crystal & theory & result \\
\hline
Al/Ru-terminated RuAl(110) with one Al atom 4.2 Å below the surface replaced by Si & rev-vdW-DF2 & height of the silicon atom over the uppermost atoms of the pristine surface -4.23 Å; Δr(Si) relative to the lattice site 0.01 Å; nearest-neighbor Si–Ru distance 2.52 Å; nearest-neighbor Si–Al distance 3.01 Å; Bader charge on Si 0.61 e; Δr_max (host atoms) 0.07 Å \\
one Si atom filling a monovacancy 5.2 Å beneath the Rh(110) surface & rev-vdW-DF2 & height of the silicon atom over the uppermost atoms of the pristine surface -5.27 Å; Δr(Si) relative to the lattice site 0.04 Å; nearest-neighbor Si–Rh distance 2.63 Å; Bader charge on Si 0.69 e; Δr_max (host atoms) 0.04 Å \\